DFT results

r2SCAN gives Sc2Ge3 in Immm a theoretical band gap of 0.00 eV. r2SCAN predicts that WMnSr₂O₆ in #14 (remark: not the ground state) has a B0 of 141 GPa. QSGW predicts that Be2Sn2P3As in C2 has a theoretical minimum direct band gap of 1.615 eV. PBEsol predicts that Mg₂Sn₂PbTe₅ in #107 has a theoretical minimum direct band gap of 0.539 eV.